Calculations on SiO₂ with the CAN topology at 348 K and 6 bar with PBE-D3(BJ) yield a lattice energy relative to the quartz form of 10.4 kJ/mol per T.